Simulation summary

| crystal | space group | functional | mean polar LO phonon energy [meV] |
|---|---|---|---|
| zinc-blende CdS | F$\bar{4}$3m, No. 216 | r²SCAN | 36 |
| triclinic Br$_2$PdSe$_6$ | P$\bar{1}$, No. 2 | r²SCAN+rVV10 and r²SCAN | 12 |
| cubic Ba2IrNbO6 | #225 | r²SCAN | 64 |
| orthorhombic NSbSr$_4$Te | Cmcm, No. 63 | r²SCAN+rVV10 and r²SCAN | 28 |
| In2TeSe2 | I41md | r²SCAN+rVV10 and r²SCAN | 19 |
| tetragonal Cu$_4$La$_4$O$_4$SSe$_3$ | P4mm, No. 99 | r²SCAN | 37 |
| rhombohedral RbS$_2$Tm | R$\bar{3}$m, No. 166 | r²SCAN+rVV10 and r²SCAN | 35 |
| Sr9As4S15 | R3m | r²SCAN+rVV10 and r²SCAN | 31 |
| orthorhombic Cu$_3$NbS$_2$Te$_2$ | Cmm2, No. 35 | r²SCAN | 34 |
| tetragonal Ag$_2$BaHg$_2$O$_4$ | P4/nbm, No. 125 | r²SCAN | 30 |
| monoclinic AsP$_4$Y | P2$_1$/m, No. 11 | r²SCAN | 25 |
| trigonal SeTe$_4$Zn$_5$ | P3m1, No. 156 | r²SCAN+rVV10 and r²SCAN | 26 |
| rhombohedral Sb$_2$Se$_2$Te | R3m, No. 160 | r²SCAN+rVV10 and r²SCAN | 18 |
| zinc-blende BeSe | - | r²SCAN | 71 |
| monoclinic Ge$_4$S$_6$Si | Cc, No. 9 | r²SCAN+rVV10 and r²SCAN | 29 |
| hexagonal BBi$_3$O$_9$Te | P6$_3$, No. 173 | r²SCAN | 52 |
| tetragonal GaIr$_2$SbTa$_2$ | I$\bar{4}$2d, No. 122 | r²SCAN | 28 |
| tetragonal N$_7$P$_3$Sc$_2$ | P$\bar{4}$2$_1$m, No. 113 | r²SCAN | 82 |
| Ca2MgSb2 | Cmc21 | r²SCAN+rVV10 and r²SCAN | 24 |
| orthorhombic H$_5$Na$_3$Ni | Cmcm, No. 63 | r²SCAN | 41 |
| monoclinic F$_6$GeTe$_2$Zn$_3$ | C2, No. 5 | r²SCAN | 30 |
| skutterudite Sn3Ir2Te3 | R-3 | r²SCAN+rVV10 and r²SCAN | 20 |
| rhombohedral DyLiSe$_2$ | R$\bar{3}$m, No. 166 | r²SCAN | 32 |
| orthorhombic BiIn$_2$O$_8$Sb | Cmmm, No. 65 | r²SCAN | 58 |